{"formula": "Hf₈Al₂C₃N₃", "sg": "#156", "xc": "LDA", "N(E) within ~0.4 eV of EF [states/eV per atom]": 0.325}
{"formula": "W₃MoTe₈", "sg": "#6", "case": "-2% [100] uniaxial strain", "xc": "PBE+D3(BJ)", "N(E) within ~0.4 eV of EF [states/eV per atom]": 0.286, "elastic strain energy [meV atom⁻¹]": 4.546, "σ (uniaxial, tension positive) [GPa]": -2.797}
{"formula": "CuInIr₄O₈", "sg": "#216", "case": "-1.2% [110] uniaxial strain", "xc": "LDA", "N(E) within ~0.4 eV of EF [states/eV per atom]": 0.327}
{"formula": "Pt4SSe3Te4", "sg": "P3m1", "case": "+2% uniaxial strain along [0001], other dimensions held", "xc": "PBE+D3(BJ)", "N(E) within ~0.4 eV of EF [states/eV per atom]": 0.354}
{"formula": "B2 WMo", "xc": "PBE+rVV10L", "N(E) within ~0.4 eV of EF [states/eV per atom]": 0.540}
{"formula": "NbTi₃Si₈", "sg": "#25", "case": "+1% [100] uniaxial strain", "xc": "rSCAN", "remark": "doubtful: the average over energy may be far from the value at the Fermi level itself, and can even change the other way", "N(E) within ~0.4 eV of EF [states/eV per atom]": 0.304}
{"formula": "TeSe", "sg": "#63", "xc": "PBEsol", "N(E) within ~0.4 eV of EF [states/eV per atom]": 0.564}
{"formula": "WTiMo2Te8", "sg": "Pmm2", "xc": "r2SCAN", "N(E) within ~0.4 eV of EF [states/eV per atom]": 0.394}
{"formula": "W₄As₃Te₂I₃", "sg": "#6", "xc": "optB86b-vdW", "N(E) within ~0.4 eV of EF [states/eV per atom]": 0.489}
{"formula": "TaNb₅C₂N₄", "sg": "#12", "case": "+1.6% biaxial strain parallel to (010)", "xc": "WC", "N(E) within ~0.4 eV of EF [states/eV per atom]": 0.377}
{"formula": "Ti₂CN", "sg": "#65", "case": "shear strain of +4.5% between the [100] and [010] directions", "xc": "LAK", "N(E) within ~0.4 eV of EF [states/eV per atom]": 0.292}
{"formula": "CuCo₅S₈", "sg": "#216", "xc": "rSCAN", "N(E) within ~0.4 eV of EF [states/eV per atom]": 0.512}
{"formula": "Zr2Ni8AgGa", "sg": "R3m", "case": "-3% biaxial strain in the (0001) plane", "xc": "PBE", "N(E) within ~0.4 eV of EF [states/eV per atom]": 0.745, "elastic strain energy [meV atom⁻¹]": 24.91, "mean biaxial stress (tension positive) [GPa]": -10.36}
{"formula": "LiAlTaP3", "sg": "Ama2", "case": "+1.5% shear strain between [001] and [010]", "xc": "PBEsol", "N(E) within ~0.4 eV of EF [states/eV per atom]": 0.294, "elastic strain energy [meV atom⁻¹]": 0.172, "shear stress τ [GPa]": 0.204}
{"formula": "Li₁₃Ge₅", "sg": "#164", "xc": "PBEsol", "N(E) within ~0.4 eV of EF [states/eV per atom]": 0.167}
{"formula": "Si₂CGe", "sg": "#156", "case": "pressurized to 16 GPa", "xc": "PBEsol", "N(E) within ~0.4 eV of EF [states/eV per atom]": 0.250}
{"formula": "K₃Re₂OBr₁₀", "sg": "#139", "case": "-3% [001] uniaxial strain", "xc": "PBE", "remark": "doubtful: the average over energy may be far from the value at the Fermi level itself, and can even change the other way", "N(E) within ~0.4 eV of EF [states/eV per atom]": 0.330, "spin polarization around the Fermi energy [%]": -40.48}
{"formula": "ZrTi₉Ge₆", "sg": "#38", "xc": "LDA", "N(E) within ~0.4 eV of EF [states/eV per atom]": 0.757}
{"formula": "Nb₃WO₈", "sg": "#12", "case": "-1.5% biaxial strain parallel to (001)", "xc": "r2SCAN", "N(E) within ~0.4 eV of EF [states/eV per atom]": 0.408, "elastic strain energy [meV atom⁻¹]": 4.901, "mean biaxial stress (tension positive) [GPa]": -4.587}
{"formula": "CoNi₃Si₈", "sg": "#12", "case": "+1.5% biaxial strain parallel to (010)", "xc": "PW91", "N(E) within ~0.4 eV of EF [states/eV per atom]": 0.232}
{"formula": "PtSSe", "sg": "C2", "xc": "LDA", "N(E) within ~0.4 eV of EF [states/eV per atom]": 0.205}
{"formula": "FeB-type titanium monosilicide", "xc": "MS2", "N(E) within ~0.4 eV of EF [states/eV per atom]": 0.367}
{"formula": "CuNi₄GaSe₈", "sg": "#216", "case": "+0.75% biaxial strain parallel to (110)", "xc": "PBE", "N(E) within ~0.4 eV of EF [states/eV per atom]": 0.588}
{"formula": "NiO (nickelous oxide)", "sg": "#129", "xc": "rev-vdW-DF2", "N(E) within ~0.4 eV of EF [states/eV per atom]": 0.864, "ω_max(Γ) of the simulation cell [1/cm]": 607.5}